Within rev-vdW-DF2, the band of the bend of OH bonded to Si (mixed with the Si-O stretch of OH bonded to Si; motion of the slab's own bonds; the higher in wavenumber of 2 such; one mode per cell) at the reacting site after the step O-HfCl3* + iPrOH → O-HfCl2(OiPr)* + HCl (earlier: HfCl4 binds at O-H and loses Cl as HCl) on α-cristobalite SiO2(101) with 4.9 single silanols per nm² (1.6 nm² cell) (remark: such values missed their lab check in r2SCAN+rVV10; the product may have lower forms) is found to have a harm. freq. of 966 cm^-1. The band of the Si-N stretch of NH2 bonded to Si (mixed with the motion of the slab's own bonds; the lower in wavenumber of 2 such; one mode per cell) at the reacting site after the step Ru(dmbd)(CO)3 → Ru(dmbd)(CO)2* + CO (dmbd = 2,3-dimethylbutadiene) on β-Si$_3$N$_4$(0001) with 6.0 NH$_2$/nm² and 6.0 NH/nm² (1.5 nm² cell) was studied in DFT-PBEsol (remark: such values missed their lab check in r2SCAN+rVV10; the product may have lower forms), where its harm. freq. equals 786 cm^-1. Within r2SCAN+rVV10, the band of the wag of NH2 bonded to Al (mixed with the rock of NH2 bonded to Al; the 2nd highest in wavenumber of 4 such; 2 modes per cell) on AlN(0001), with NH2 on three in four of the top Al atoms and NH3 on the rest (1.0 nm² cell) (remark: the slab has an unscreened polarization field) is found to have an intensity-weighted harmonic frequency ΣI_iω_i/ΣI_i of 706 cm^-1. Within DFT-PBEsol, the band of the C-H stretch of CH3 bonded to N (the higher in wavenumber of 2 such; 2 modes per cell) at the reacting site before the step NMe2* → NMe* + CH3* (earlier: NMe2 is adsorbed alone) on clean (0001) surface of ruthenium (1.0 nm² cell) (remark: such values missed their lab check in r2SCAN+rVV10) is found to have an intensity-weighted harmonic frequency ΣI_iω_i/ΣI_i of 2912 cm^-1. The band of the symmetric Si-H stretch of SiH2 bonded to Cl and Si (one mode per cell) at the reacting site after the step SiH2Cl2(g) → SiH2Cl* + Cl* (at two neighbouring top atoms (bare Si and bare Si)) on Si(111) with adsorbed H covering the rest of the surface (1.2 nm² cell) was studied in rev-vdW-DF2 (remark: the product may have lower forms), where its harm. freq. equals 2131 cm^-1. The band of the Hf-F stretch of F bonded to Hf and Mo (mixed with the Hf-F stretch of F bonded to two Hf; the 3rd highest in wavenumber of 3 such; one mode per cell) at the reacting site after the step MoF6 → MoF5* + F* on bare monoclinic HfO2(-111) (1.3 nm² cell) was studied in rev-vdW-DF2 (remark: such values missed their lab check in r2SCAN+rVV10; other bonds also changed, which the equation doesn't show; the product may have lower forms; less sure, as it couples to atoms that were held), where its harm. freq. equals 410 cm^-1. Within DFT-PBEsol, the band of the O-H stretch of hydrogen-bonded OH bonded to Ga and In (the higher in wavenumber of 2 such; one mode per cell) at the reacting site before the step O-H* + O-SiH2(NEt2)* → (O)2SiH2* + HNEt2 (earlier: SiH2(NEt2)2 binds at O-H and loses NEt2 as HNEt2) on amorphous InGaZnO$_4$ surface with 6.9 OH groups per nm² (1.2 nm² cell) (remark: such values missed their lab check in r2SCAN+rVV10; one small patch, and a learned potential made the glass) is found to have a harm. freq. of 3193 cm^-1.